DFT results

Within r2SCAN+rVV10, initially bare (10-10)-oriented AlN after a surface uptake of 1.1 × 10¹⁴ HF/cm² (0.93 nm² cell) is found to have an E_v of the slab's upper half relative to E_vac of -6.16 eV and a lowest empty level of the top half of the slab, measured from vacuum of -2.80 eV.
Within HSE06//r2SCAN+rVV10, a rearranged form of amorphous HfO2 with F, after adsorbing 3.3 HF per nm² (1.20 nm² cell) (remark: a rebuilt layer, which a real surface needn't reach; one patch of a glass that a learned potential made) is found to have an E_v of the slab's upper half relative to E_vac of -8.73 eV and a lowest empty level of the top half of the slab, measured from vacuum of -2.44 eV.
a rearranged form of amorphous Si3N4 with F and NH (1.16 nm² cell) was studied in HSE06//r2SCAN+rVV10 (remark: one patch of a glass that a learned potential made), where its E_v of the slab's upper half relative to E_vac equals -7.28 eV and its lowest empty level of the top half of the slab, measured from vacuum equals -1.95 eV.